Relaxed structures from a DFT study of Cd on Ga's site next to F on N's site in GaN (P63mc)

They can include metastable forms, forms that only their symmetry keeps from distorting, and reference structures, such as a clean host or a free molecule. Many lattices were held, and may come from another functional. Learned potentials proposed many of the starting structures, and made any amorphous part.

A supercell with the defect (1 Cd, 1 F, 77 Ga and 77 N atoms, net moment 1 μB), relaxed in HSE06:
156
Lattice="11.1438 -2.7574 5.1846 -1.592 -8.2721 10.3692 6.3679 -5.5148 -10.3692" pbc="T T T"
N 7.962 -6.432 -8.405
Ga 6.364 -7.357 -7.781
N 6.363 -7.365 -5.831
N 9.563 -7.362 -5.834
N 12.738 -7.352 -5.823
N 4.776 -4.605 -5.848
Ga 6.364 -9.205 -5.193
Ga 7.961 -6.469 -5.224
Ga 4.771 -6.438 -5.201
Ga 11.15 -6.43 -5.196
N 9.554 -9.209 -3.253
N 7.962 -6.461 -3.253
N 4.763 -6.425 -3.254
N 11.162 -6.426 -3.257
N 6.32 -3.652 -3.31
N 6.367 -9.2 -3.249
N 12.731 -9.189 -3.219
N 15.92 -9.194 -3.224
N 3.178 -3.67 -3.231
Ga 7.93 -4.592 -2.937
Ga 4.78 -10.107 -2.589
Ga 7.96 -10.103 -2.594
Ga 11.143 -10.115 -2.583
Ga 14.324 -10.118 -2.596
Ga 6.339 -7.365 -2.602
Ga 9.591 -7.373 -2.614
Ga 12.741 -7.352 -2.585
Ga 15.914 -7.354 -2.608
Ga 4.761 -4.597 -2.613
F 7.536 -4.353 -1.03
N 9.753 -7.454 -0.725
N 6.236 -7.397 -0.701
N 6.368 -12.863 -0.631
N 4.766 -10.124 -0.637
N 7.961 -10.095 -0.64
N 11.171 -10.15 -0.636
N 14.333 -10.127 -0.643
N 3.146 -7.351 -0.643
N 12.789 -7.363 -0.637
N 4.721 -4.592 -0.648
N 11.214 -4.609 -0.643
N 3.176 -1.834 -0.633
Ga 11.16 -11.967 -0.001
Ga 14.33 -11.96 0
Ga 4.776 -11.944 0.009
Ga 7.952 -11.925 0
Ga 6.355 -9.173 -0.014
Ga 9.585 -9.207 -0.01
Ga 12.745 -9.2 -0.007
Ga 11.192 -6.455 -0.001
Ga 4.749 -6.449 -0.004
Cd 8.035 -6.397 0.033
Ga 14.347 -6.433 -0.003
Ga 3.13 -3.676 -0.001
Ga 1.588 -0.91 0.01
Ga 9.655 -3.718 0.093
Ga 6.132 -3.549 0.07
N 3.181 -9.186 1.946
N 6.368 -9.178 1.947
N 12.733 -9.193 1.95
N 9.552 -14.703 1.951
N 11.149 -11.952 1.952
N 4.779 -11.945 1.964
N 7.959 -11.94 1.957
N 14.33 -11.949 1.954
N 9.557 -9.185 1.952
N 1.584 -6.435 1.955
N 4.769 -6.434 1.955
N 11.148 -6.433 1.961
N 3.182 -3.68 1.952
N 6.365 -3.671 1.957
N 9.585 -3.657 2.035
N 7.959 -6.423 2.19
Ga 6.372 -12.863 2.591
Ga 9.556 -12.86 2.581
Ga 12.739 -12.865 2.592
Ga 4.779 -10.094 2.574
Ga 7.96 -10.09 2.579
Ga 11.141 -10.11 2.589
Ga 14.323 -10.109 2.589
Ga 3.178 -7.351 2.591
Ga 9.562 -7.354 2.633
Ga 12.732 -7.358 2.588
Ga 6.359 -7.35 2.628
Ga 1.588 -4.601 2.595
Ga 4.767 -4.611 2.607
Ga 7.976 -4.584 2.634
Ga 11.167 -4.608 2.626
Ga 3.187 -1.841 2.586
Ga 6.372 -1.821 2.607
N 9.561 -12.868 4.531
N 12.734 -12.869 4.544
N 1.62 -10.11 4.544
N 4.78 -10.092 4.526
N 7.959 -10.101 4.539
N 11.129 -10.115 4.545
N 12.712 -7.358 4.545
N 3.181 -7.345 4.547
N 1.593 -4.598 4.541
N 4.782 -4.599 4.549
N 14.328 -15.618 4.57
N 6.372 -12.871 4.561
N 6.348 -7.364 4.586
N 9.561 -7.364 4.589
N 7.955 -4.571 4.587
N 11.148 -4.599 4.574
Ga 4.746 -11.928 5.111
Ga 7.986 -11.934 5.141
Ga 12.734 -14.7 5.19
Ga 11.149 -11.948 5.182
Ga 14.326 -11.945 5.175
Ga 3.195 -9.18 5.181
Ga 6.369 -9.196 5.195
Ga 9.549 -9.197 5.2
Ga 12.715 -9.196 5.184
Ga 1.592 -6.43 5.189
Ga 4.771 -6.436 5.201
Ga 7.954 -6.432 5.172
Ga 11.135 -6.438 5.205
Ga 3.186 -3.688 5.177
Ga 6.363 -3.67 5.204
Ga 9.552 -3.671 5.196
N 12.735 -14.702 7.136
N 7.971 -11.954 7.115
N 11.145 -11.948 7.136
N 3.182 -9.183 7.138
N 1.589 -6.431 7.142
N 7.956 -6.441 7.138
N 6.371 -9.211 7.153
N 9.543 -9.208 7.156
N 4.776 -6.44 7.151
N 11.142 -6.439 7.153
Ga 9.564 -12.879 7.777
Ga 12.74 -12.866 7.774
Ga 1.594 -10.108 7.779
Ga 4.766 -10.106 7.763
Ga 7.958 -10.128 7.798
Ga 11.143 -10.115 7.784
Ga 6.371 -7.362 7.778
Ga 9.544 -7.361 7.776
Ga 0.001 -7.35 7.783
Ga 3.179 -7.344 7.779
N 4.746 -10.075 9.726
N 11.15 -10.112 9.738
N 6.378 -7.385 9.734
N 9.548 -7.37 9.729
N 3.174 -7.333 9.733
N 7.963 -10.163 9.753
Ga 11.186 -11.946 10.377
Ga 6.378 -9.216 10.38
Ga 9.554 -9.202 10.376
Ga 3.154 -9.149 10.369
N 11.151 -11.946 12.332
N 6.373 -9.195 12.331
N 9.555 -9.188 12.328
Ga 7.971 -10.09 12.993
